Simulation summary

## the gas-phase dissociation CF3CH2OCF2CHF2⁺ → CHF2CF2O⁺ (rearranged) + CF3CH2, parent molecule: 1,1,2,2-tetrafluoroethyl 2,2,2-trifluoroethyl ether
ωB97M-V//ωB97X-D3(BJ) results
remark: not checked against measurements
dissociation energy D_0: 0.22 eV